DFT results

## adsorbed NH2 on the Ni/Si-terminated (111) surface of NiSi, A = 1.16 nm²
r²SCAN+rVV10//rev-vdW-DF2 results
remark: not checked against measurements
mean formation energy per adsorbate (0.9 per nm², against NH3(g) and H2(g)): -1.20 eV
mean formation energy per adsorbate (3.5 per nm², against NH3(g) and H2(g)): -1.17 eV
mean formation energy per adsorbate (5.2 per nm², against NH3(g) and H2(g)): -1.11 eV
mean formation energy per adsorbate (6.9 per nm², against NH3(g) and H2(g)): -0.88 eV
mean formation energy per adsorbate (8.6 per nm², against NH3(g) and H2(g)): -0.73 eV
mean formation energy per adsorbate (10.4 per nm², against NH3(g) and H2(g)): -0.65 eV

## adsorbed CH on the Si/Ti-terminated (0001) surface of Ti5Si3, A = 1.44 nm²
r²SCAN+rVV10//rev-vdW-DF2 results
remark: not checked against measurements; the surface itself rearranges; run without spin, with rev-vdW-DF2's change with spin added
mean formation energy per adsorbate (9.0 per nm², against CH4(g) and H2(g)): 1.22 eV

## RuAl(110) slab with Al/Ru termination and an adsorbed layer of Al atoms, A = 1.01 nm²
optB88-vdW//rev-vdW-DF2 results
remark: not checked against measurements; at best metastable in rev-vdW-DF2
mean formation energy per adsorbate (13.8 per nm², against Al(s)): -0.69 eV

## CH3O adsorbate layer on the mixed Si–Ti termination of C54 TiSi2(131) (axis convention a < b < c), A = 1.11 nm²
RPBE//rev-vdW-DF2 results
remark: not checked against measurements; at best metastable in rev-vdW-DF2
mean formation energy per adsorbate (11.8 per nm², against CH4(g), H2O(g) and H2(g)): 1.61 eV

## adlayer of MeCp on Hf/N-terminated HfN(100), A = 1.54 nm²
RPBE//rev-vdW-DF2 results
remark: not checked against measurements
mean formation energy per adsorbate (0.6 per nm², against CH4(g) and H2(g)): 6.38 eV
mean formation energy per adsorbate (1.3 per nm², against CH4(g) and H2(g)): 6.48 eV
mean formation energy per adsorbate (1.9 per nm², against CH4(g) and H2(g)): 6.49 eV
mean formation energy per adsorbate (2.6 per nm², against CH4(g) and H2(g)): 6.65 eV
mean formation energy per adsorbate (3.2 per nm², against CH4(g) and H2(g)): 6.99 eV

## an adlayer of (CH3)3CN on Si-terminated Mo3Si(110), 2.03 nm² cell
RPBE//rev-vdW-DF2 results
remark: not checked against measurements; the surface itself rearranges; a forced packing, past saturation; may be far too high, as forms that rebuild the surface were set aside
mean formation energy per adsorbate (4.9 per nm², against CH4(g), NH3(g) and H2(g)): 5.80 eV

## an adlayer of atomic Si on Si-terminated CoSi2(111), 1.12 nm² cell
RPBE//rev-vdW-DF2 results
remark: not checked against measurements; lies above a mixture of thinner and denser layers in rev-vdW-DF2
mean formation energy per adsorbate (2.7 per nm², against SiH4(g) and H2(g)): -0.08 eV
mean formation energy per adsorbate (5.4 per nm², against SiH4(g) and H2(g)): 0.10 eV
mean formation energy per adsorbate (8.1 per nm², against SiH4(g) and H2(g)): 0.04 eV
mean formation energy per adsorbate (10.8 per nm², against SiH4(g) and H2(g)): 0.01 eV
mean formation energy per adsorbate (13.5 per nm², against SiH4(g) and H2(g)): -0.04 eV

## C2H5 overlayer on Ru(10-11), A = 0.93 nm²
optB88-vdW//rev-vdW-DF2 results
mean formation energy per adsorbate (1.1 per nm², against CH4(g) and H2(g)): 0.61 eV
mean formation energy per adsorbate (2.2 per nm², against CH4(g) and H2(g)): 0.67 eV
mean formation energy per adsorbate (3.2 per nm², against CH4(g) and H2(g)): 0.69 eV
mean formation energy per adsorbate (4.3 per nm², against CH4(g) and H2(g)): 0.77 eV
mean formation energy per adsorbate (5.4 per nm², against CH4(g) and H2(g)): 0.87 eV
mean formation energy per adsorbate (6.5 per nm², against CH4(g) and H2(g)): 0.96 eV